Computed values

PBEsol+D3(BJ) predicts that Cd2SiGeP3Bi in P1 has a mean electron mass of 0.06 electron masses.